crystal	space group	system	measured	functional	remark	result
wurtzite AlN co-doped with Ca (8.33% of cation sites) and Ti (8.33% of cation sites)	-	unstressed single-domain crystal, disorder represented by a single Al₄₀Ca₄Ti₄N₄₈ quasirandom cell	-	HSE06	not checked against measurements	e33 1.68 C/m2; e31 -0.53 C/m2; e15 -0.31 C/m2; e31,f -1.20 C/m2
MnP-type NiSi	Pnma, no. 62	Ni-site Fe	-	r2SCAN	not checked against measurements	relaxation volume -0.4 Å³; slope of the defect formation energy versus biaxial strain in the (001) plane (tensile positive) 61 meV/%; strain derivative of the defect formation energy under uniaxial tension along [100] 2 meV/%
gas-phase reaction In(tBu)Cl2 → InHCl2 + Me2C=CH2	-	-	-	transition-state theory on ωB97M(2)//PBE0-D3(BJ)	not checked against measurements	log10 of the high-pressure-limit rate constant in s⁻¹ at 200 °C -11.0; log10 of the high-pressure-limit rate constant in s⁻¹ at 300 °C -6.9; log10 of the high-pressure-limit rate constant in s⁻¹ at 400 °C -3.9
pseudomorphic Re overlayer on Pd(100)	-	coverage of 1 monolayer	-	r²SCAN+rVV10	the slab's magnetism may be an artefact	WF 5.54 eV; nearest-neighbour distance between first-layer atoms and substrate Pd atoms 2.66 angstrom; average Bader charge of the first-layer atoms 0.22 e; unsigned Hirshfeld spin moment per atom in the outermost layer 0.04 μB; first moment of the top layer's d-projected DOS relative to EF -0.88 eV
F-for-O substitution in amorphous Ga-Zn oxide with 2 Ga to every 1 Zn	-	O site, first coordination shell in the undefected structure: 2 Ga (1.83, 1.94 Å) + 1 Zn (2.09 Å)	-	HSE06	a learned potential made the glass; not checked against measurements; one site in one model	energy change on filling the oxygen vacancy from ½F₂ (charge 0 before and +1 after, Fermi level at the conduction band edge, negative if favourable) -3.96 eV; energy change on filling the oxygen vacancy from ½F₂ (charge +2 before and +1 after, Fermi level at the conduction band edge, negative if favourable) -5.35 eV
CH₂C adsorbate on W(110)	-	-	-	r²SCAN+rVV10//rev-vdW-DF2	the same calculation in rev-vdW-DF2 missed its lab check	formation energy relative to CH₄(g) and H₂(g) 1.11 eV
low-density a-InGaZnO₄ model with ρ = 4.75 g·cm⁻³	-	In atom (bonded to 5 O; 3.08 Å from the defect) at an O vacancy holding one H (charge -1; as H on metal; the missing O was bonded to 1 Ga and 2 Zn; nearest metals Ga at 1.8 Å, Zn at 2.3 Å, Zn at 2.7 Å, In at 3.1 Å and Ga at 3.8 Å)	-	r2SCAN	not checked against measurements; a learned potential made the glass; metals trap two of the electrons, and in HSE06 such forms are almost never as stable as charge +1; without the cell's charged background, about 0.2 eV higher per unit of positive charge; with the core hole its sign may differ	In 1s BE shift (initial state only) vs. mean In BE of the defect-free film 0.30 eV; initial-state chemical shift of the In 1s XPS binding energy from the same atom's defect-free value 0.22 eV
hydrogenated amorphous silicon carbonitride (SiCN:H) with 39% H (modelled as Si36N22C28H54)	-	reaction Si-CH3 + CH3OH → Si-OCH3 + CH4 of one molecule with one Si-CH3 bond, at one 1.86 Å bond picked for a low transition state, with the attacked Si bonded to 2 N and 2 C, and the leaving C to 3 H and 1 Si at angles of 110°, 111° and 112° to the bond	-	r²SCAN+rVV10	the glass is a bond-switching model	zero-point energy correction to the pre-reaction complex energy (relative to the free gas and the empty glass) 0.05 eV; zero-point correction to ETS, with the free gas and the empty glass as reference -0.05 eV; zero-point energy correction to the energy of reaction (from the gas-phase molecule and the empty glass, with the by-product released as free gas) -0.01 eV
clean TiN (100) facet	-	reaction Ru(chd)(CO)3 → Ru(chd)(CO)2* + CO* (Ru(chd)(CO)3 = tricarbonyl(1,3-cyclohexadiene)ruthenium) at a full inhibitor layer of pyridine (bound by pyridine → C5H4N* + ½ H2; 4.5 per nm²), supercell area of 1.78 nm²	-	r²SCAN+rVV10	not checked against measurements; a higher saddle may lie on the way; from a constrained structure, not a true saddle	ΔETS (vs. separated reactants) 1.68 eV; change in transition-state energy due to the inhibitor (inhibited − uninhibited, most favorable site on each) 2.61 eV
Ni4B3	Pnma	-	formation enthalpy = -179.1 kJ/mol (orthorhombic, 298 K)	optB88-vdW//rev-vdW-DF2	not checked against measurements	formation energy per atom -0.2 eV/atom
bare Cu(110) following bromine adsorption, 11.2 × 10¹⁴ cm⁻² Br added	-	reaction 1/2 Br2(g) → Br(surface), cell area 0.72 nm²	-	RPBE//r²SCAN+rVV10	r2SCAN+rVV10 missed its lab check; a rebuilt layer, which a real surface needn't reach	average reaction energy from zero to this coverage -1.03 eV; average ΔE of reaction over the coverage range from 8.4 per nm² to the present coverage -0.59 eV
AuIn2	Fm-3m	r2SCAN structure	-	HSE06 + Boltzmann transport with a constant mean free path	not checked against measurements	orbital magnetoresistance with the field perpendicular to the current (three-axis average, field × mean free path = 100 T nm) 1.1 %; orbital magnetoresistance with the field perpendicular to the current (three-axis average, field × mean free path = 1000 T nm) 31 %; orbital Δρ∥/ρ0 averaged over three axes at Bℓ = 100 T·nm 0.71 %; orbital Δρ∥/ρ0 averaged over three axes at Bℓ = 1000 T·nm 18 %
B4 Al₀.₇₅Sc₀.₂₅N with 8.33% P occupancy of the anion site	-	relaxed lattice parameters and positions (zero stress), one Al₃₆Sc₁₂P₄N₄₄ SQS, no configurational averaging	-	r²SCAN+rVV10	not checked against measurements	lattice constant a 3.290 angstrom; c lattice parameter 5.038 angstrom
amorphous hydrogenated silicon carbonitride (a-SiCN:H) containing 21 at.% hydrogen (Si₄₆N₃₂C₂₆H₂₈ model)	-	reaction Si-N + NH3 → Si-NH2 + H-N of one molecule with one Si-N bond, attack at Si bearing 2 N and 2 C, one 1.86 Å bond chosen as representative, leaving N attached to 3 Si with its other bonds 117° and 128° from it	-	transition-state theory on r²SCAN+rVV10	not checked against measurements; the glass is a bond-switching model; other bonds change too; this glass's gap and easiest reactions may be those of defects; a higher saddle may lie on the way; counted from a lower form of the glass; no tunnelling or back reaction	decadic logarithm of the rate in s⁻¹, normalised per bond, with the dissolved molecules in equilibrium with 1 bar of gas at 400 °C -15.8; decadic logarithm of the rate in s⁻¹, normalised per bond, with the dissolved molecules in equilibrium with 1 bar of gas at 900 °C -7.2
NbCl₅ on an a-SiO₂ surface with an OH density of 4.1 nm⁻²	-	intact molecule, surface coverage 0.69 nm^-2	-	r²SCAN+rVV10	one small patch, and a learned potential made the glass; the surface is metastable, as it has a lower form	shortest bond length between an Nb atom of the adsorbate and an O atom of the surface 2.28 angstrom; shortest donor-H-to-acceptor distance in O-H···Cl hydrogen bonds from the surface 2.35 angstrom; largest change in Nb–Cl bond distance upon adsorption 0.148 angstrom
Ta2AlC MAX phase	P63/mmc	-	-	r²SCAN+SOC + Boltzmann transport	the same calculation in r2SCAN missed its lab check	phonon-limited electron mean free path at 295 K along the a axis, calculated as ρλ divided by the phonon-limited resistivity 8.54 nm; λc at 295 K, electron mean free path from (ρλ)_c/ρph,c 6.40 nm; λe along a (current-weighted, T = 295 K) 9.67 nm; current-weighted average electronic mean free path in the c direction at 295 K 7.38 nm